DFT results

HISS predicts that MoTaAsP (space group Imm2, no. 44) (fixed TaNbAsP cell) has a DOS within ~0.2 eV of E_F of 0.284 states/eV per atom and a ⟨v_F⟩ of 5.919 10⁵ m/s.
r²SCAN gives AgPtW (space group P4/nmm, no. 129) ((001) biaxial strain, ε_∥ = +2.4%, ε_⊥ = 0) a DOS within ~0.2 eV of E_F of 0.411 states/eV per atom, a strain energy of 27.06 meV atom⁻¹ and an average of the two in-plane principal stresses (tension taken as positive) of 10.42 GPa.
LDA predicts that InIr2W (space group P4/mmm, no. 123) has a DOS within ~0.2 eV of E_F of 0.423 states/eV per atom and a ⟨v_F⟩ of 7.121 10⁵ m/s.
GGA-PBEsol gives W3V5 (space group Cmmm, no. 65) a DOS within ~0.2 eV of E_F of 1.097 states/eV per atom.
LDA predicts that CdGeN2 (space group R3m, no. 160) (fixed ZnGeN2 cell) has a DOS within ~0.2 eV of E_F of 0.089 states/eV per atom.
rev-vdW-DF2 gives ZrBaTe3 (space group Cmmm, no. 65) a DOS within ~0.2 eV of E_F of 0.149 states/eV per atom.
WC gives W2TaB6 (space group R-3m, no. 166) (uniaxial [11-20] strain of -1.5%, laterally clamped) a DOS within ~0.2 eV of E_F of 0.301 states/eV per atom.
GGA-PBEsol gives Zn2Ca (space group Imma, no. 74) a DOS within ~0.2 eV of E_F of 0.516 states/eV per atom, a ħω_p (directional average) of 4.559 eV and a direction-averaged ρλ of 15.02 10⁻¹⁶ Ω m².
GGA-PBEsol predicts that CuRhLa2C (space group P4/mmm, no. 123) has a DOS within ~0.2 eV of E_F of 0.475 states/eV per atom, a G_VRH of 39.87 GPa, an aggregate Young's modulus Y (VRH) of 105.3 GPa, an elastic stiffness c11 of 171.5 GPa, an elastic stiffness c12 of 41.07 GPa and an elastic stiffness c13 of 40.59 GPa.
rVV10 gives MoZr2S6 (space group C2/m, no. 12) a DOS within ~0.2 eV of E_F of 0.448 states/eV per atom, a spin polarization near the Fermi level of 56.69 % and a max. atomic spin moment m_s of 1.032 μB.
PBEsol+SOC gives PtMo2Ti3 (space group P4/mmm, no. 123) a DOS within ~0.2 eV of E_F of 1.013 states/eV per atom.
optB88-vdW predicts that TaAu2 (space group I4/mmm) has a DOS within ~0.2 eV of E_F of 0.728 states/eV per atom and a ⟨v_F⟩ of 3.725 10⁵ m/s.
LDA predicts that InPd7 (space group I4/mmm, no. 139) has a DOS within ~0.2 eV of E_F of 1.306 states/eV per atom.
rSCAN predicts that ZnAgGaPt (space group P4mm, no. 99) has a DOS within ~0.2 eV of E_F of 0.313 states/eV per atom.
rev-vdW-DF2 predicts that ZrHfSe2Te2 (space group C2/m, no. 12) (biaxially strained by -0.8% in the (100) plane) has a DOS within ~0.2 eV of E_F of 0.163 states/eV per atom.
LDA (VWN) predicts that NbRhCo4 (space group F-43m) has a DOS within ~0.2 eV of E_F of 1.670 states/eV per atom, a spin polarization near the Fermi level of -62.08 % and a max. atomic spin moment m_s of 1.359 μB.